Simulation summary

Calculations on Cr3 O8 Zn3 (No. 166) with r2SCAN+U yield a calculated E_CBM − E_VBM in the gapped spin channel of 3.53 eV.